Calculated properties

Within r²SCAN, AuCd5 (space group P-62m) (in the unit cell of AuAg5) is found to have a ρab (phonon-limited, 300 K) of 4.813 uOhm cm, a c-axis electron-phonon resistivity at 300 K of 3.203 uOhm cm, a λep of 0.192 and an electron mean free path (EMFP) at 300 K of 31.03 nm. BaSrCu2 (space group P4/mmm) was studied in r²SCAN, where its ρab (phonon-limited, 300 K) equals 36.74 uOhm cm, its c-axis electron-phonon resistivity at 300 K equals 40.52 uOhm cm, its λep equals 0.653 and its electron mean free path (EMFP) at 300 K equals 3.929 nm. Within r²SCAN, TaZn3 (space group P-6m2) (in the unit cell of TaAu3) is found to have a ρab (phonon-limited, 300 K) of 30.68 uOhm cm, a c-axis electron-phonon resistivity at 300 K of 88.44 uOhm cm, a λep of 1.241 and an electron mean free path (EMFP) at 300 K of 3.998 nm. VMo2AlC2 (space group P63/mmc) (on the lattice of TiMo2AlC2) was studied in GGA-PBEsol, where its ρab (phonon-limited, 300 K) equals 23.65 uOhm cm, its c-axis electron-phonon resistivity at 300 K equals 86.32 uOhm cm, its λep equals 0.571 and its electron mean free path (EMFP) at 300 K equals 3.760 nm. Within r²SCAN, La4P3Se (space group I4/mmm) (in the unit cell of Y4P3Se) is found to have a ρab (phonon-limited, 300 K) of 18.02 uOhm cm, a c-axis electron-phonon resistivity at 300 K of 20.03 uOhm cm, a λep of 0.204 and an electron mean free path (EMFP) at 300 K of 14.58 nm. Sc2TeSe (space group P-6m2) (+1.5% uniaxial strain along [0001]) was studied in GGA-PBEsol, where its ρab (phonon-limited, 300 K) equals 50.03 uOhm cm, its c-axis electron-phonon resistivity at 300 K equals 39.77 uOhm cm, its λep equals 0.334 and its electron mean free path (EMFP) at 300 K equals 4.557 nm. Within r²SCAN, CaAuCuSi2 (space group I-4m2) (on the lattice of CaNiCuSi2) is found to have a ρab (phonon-limited, 300 K) of 9.043 uOhm cm, a c-axis electron-phonon resistivity at 300 K of 6.240 uOhm cm, a λep of 0.228 and an electron mean free path (EMFP) at 300 K of 17.49 nm. V4GaGeC2 (space group P-6m2) was studied in r²SCAN, where its ρab (phonon-limited, 300 K) equals 15.85 uOhm cm, its c-axis electron-phonon resistivity at 300 K equals 55.28 uOhm cm, its λep equals 0.242 and its electron mean free path (EMFP) at 300 K equals 7.371 nm. Within r²SCAN, Zr2PdPtCu2In2 (space group P-4m2) is found to have a ρab (phonon-limited, 300 K) of 44.84 uOhm cm, a c-axis electron-phonon resistivity at 300 K of 48.96 uOhm cm, a λep of 0.431 and an electron mean free path (EMFP) at 300 K of 4.792 nm. Ba2SrCa (space group P4mm) was studied in r²SCAN (remark: doubtful), where its ρab (phonon-limited, 300 K) equals 73.94 uOhm cm, its c-axis electron-phonon resistivity at 300 K equals 82.51 uOhm cm, its λep equals 0.199 and its electron mean free path (EMFP) at 300 K equals 9.159 nm. Within r²SCAN, TaZnAl2 (space group I-4m2) is found to have a ρab (phonon-limited, 300 K) of 13.68 uOhm cm, a c-axis electron-phonon resistivity at 300 K of 12.28 uOhm cm, a λep of 0.231 and an electron mean free path (EMFP) at 300 K of 12.64 nm. Within r²SCAN, LaCuP (space group I41md) (in the unit cell of LaRhP) is found to have a ρab (phonon-limited, 300 K) of 89.64 uOhm cm, a c-axis electron-phonon resistivity at 300 K of 122.1 uOhm cm, a λep of 0.706 and an electron mean free path (EMFP) at 300 K of 2.496 nm. LuGa3Al2 (space group P-3m1) was studied in r²SCAN, where its ρab (phonon-limited, 300 K) equals 12.58 uOhm cm, its c-axis electron-phonon resistivity at 300 K equals 24.67 uOhm cm, its λep equals 0.305 and its electron mean free path (EMFP) at 300 K equals 16.17 nm. Ca2CuAl7 (space group P4mm) was studied in r²SCAN, where its ρab (phonon-limited, 300 K) equals 9.263 uOhm cm, its c-axis electron-phonon resistivity at 300 K equals 90.41 uOhm cm, its λep equals 0.245 and its electron mean free path (EMFP) at 300 K equals 18.18 nm. TiMo5Sb2 (space group P-4m2) was studied in r²SCAN, where its ρab (phonon-limited, 300 K) equals 19.09 uOhm cm, its c-axis electron-phonon resistivity at 300 K equals 25.98 uOhm cm, its λep equals 0.500 and its electron mean free path (EMFP) at 300 K equals 5.631 nm. Sr2PdGa3 (space group P-6m2) was studied in GGA-PBEsol, where its ρab (phonon-limited, 300 K) equals 25.89 uOhm cm, its c-axis electron-phonon resistivity at 300 K equals 45.45 uOhm cm, its λep equals 0.550 and its electron mean free path (EMFP) at 300 K equals 4.703 nm. Within r²SCAN, NbPt3 (space group P63/mmc) is found to have a ρab (phonon-limited, 300 K) of 36.98 uOhm cm, a c-axis electron-phonon resistivity at 300 K of 52.74 uOhm cm, a λep of 0.459 and an electron mean free path (EMFP) at 300 K of 7.420 nm. Within r²SCAN, Nb2TiAu2 (space group I4/mmm) (in the unit cell of Nb2VAu2) is found to have a ρab (phonon-limited, 300 K) of 30.84 uOhm cm, a c-axis electron-phonon resistivity at 300 K of 70.03 uOhm cm, a λep of 0.630 and an electron mean free path (EMFP) at 300 K of 3.095 nm. NbIrNiZn (space group I-4m2) was studied in r²SCAN (remark: doubtful), where its ρab (phonon-limited, 300 K) equals 33.86 uOhm cm, its c-axis electron-phonon resistivity at 300 K equals 65.22 uOhm cm, its λep equals 0.128 and its electron mean free path (EMFP) at 300 K equals 30.55 nm. GaAg3 (space group P-6m2) was studied in GGA-PBEsol, where its ρab (phonon-limited, 300 K) equals 5.897 uOhm cm, its c-axis electron-phonon resistivity at 300 K equals 4.569 uOhm cm, its λep equals 0.275 and its electron mean free path (EMFP) at 300 K equals 23.43 nm. CuNiSb2 (space group P-3m1) was studied in GGA-PBEsol, where its ρab (phonon-limited, 300 K) equals 7.376 uOhm cm, its c-axis electron-phonon resistivity at 300 K equals 12.34 uOhm cm, its λep equals 0.296 and its electron mean free path (EMFP) at 300 K equals 13.68 nm. Within r²SCAN, PtRhCu6 (space group P4/mmm) is found to have a ρab (phonon-limited, 300 K) of 7.557 uOhm cm, a c-axis electron-phonon resistivity at 300 K of 7.073 uOhm cm, a λep of 0.227 and an electron mean free path (EMFP) at 300 K of 13.71 nm. Nb2RuMo4 (space group R3m) was studied in r²SCAN, where its ρab (phonon-limited, 300 K) equals 32.04 uOhm cm, its c-axis electron-phonon resistivity at 300 K equals 28.23 uOhm cm, its λep equals 0.601 and its electron mean free path (EMFP) at 300 K equals 4.679 nm. Ta4SiC2Sb (space group P-6m2) was studied in r²SCAN, where its ρab (phonon-limited, 300 K) equals 41.95 uOhm cm, its c-axis electron-phonon resistivity at 300 K equals 31.22 uOhm cm, its λep equals 0.556 and its electron mean free path (EMFP) at 300 K equals 4.841 nm. Within r²SCAN, Ti5TaAl2C4 (space group P-3m1) is found to have a ρab (phonon-limited, 300 K) of 23.90 uOhm cm, a c-axis electron-phonon resistivity at 300 K of 58.29 uOhm cm, a λep of 0.267 and an electron mean free path (EMFP) at 300 K of 7.845 nm. Within r²SCAN, CuSnTe2 (space group R-3m) is found to have a ρab (phonon-limited, 300 K) of 26.61 uOhm cm, a c-axis electron-phonon resistivity at 300 K of 23.66 uOhm cm, a λep of 0.500 and an electron mean free path (EMFP) at 300 K of 8.981 nm. Within r²SCAN, WMo2 (space group P4/mmm) (in the unit cell of TaMo2) is found to have a ρab (phonon-limited, 300 K) of 7.401 uOhm cm, a c-axis electron-phonon resistivity at 300 K of 7.674 uOhm cm, a λep of 0.388 and an electron mean free path (EMFP) at 300 K of 11.85 nm. RhCu2Zn4 (space group I4/mmm) was studied in r²SCAN, where its ρab (phonon-limited, 300 K) equals 28.19 uOhm cm, its c-axis electron-phonon resistivity at 300 K equals 12.07 uOhm cm, its λep equals 0.296 and its electron mean free path (EMFP) at 300 K equals 10.13 nm. AgPd (space group P4/nmm) ((4,4) superlattice) was studied in r²SCAN, where its ρab (phonon-limited, 300 K) equals 10.18 uOhm cm, its c-axis electron-phonon resistivity at 300 K equals 16.62 uOhm cm, its λep equals 0.509 and its electron mean free path (EMFP) at 300 K equals 15.09 nm. Within r²SCAN, Pd5SnAs (space group P4/mmm) is found to have a ρab (phonon-limited, 300 K) of 23.38 uOhm cm, a c-axis electron-phonon resistivity at 300 K of 19.87 uOhm cm, a λep of 0.382 and an electron mean free path (EMFP) at 300 K of 7.621 nm. Within r²SCAN, Nb4TiMo (space group P-3m1) is found to have a ρab (phonon-limited, 300 K) of 34.41 uOhm cm, a c-axis electron-phonon resistivity at 300 K of 35.80 uOhm cm, a λep of 1.186 and an electron mean free path (EMFP) at 300 K of 2.133 nm. Within GGA-PBEsol, HfNi2Si2 (space group I4/mmm) (under uniaxial strain of -2% in the [001] direction) is found to have a ρab (phonon-limited, 300 K) of 15.24 uOhm cm, a c-axis electron-phonon resistivity at 300 K of 8.745 uOhm cm, a λep of 0.309 and an electron mean free path (EMFP) at 300 K of 8.500 nm.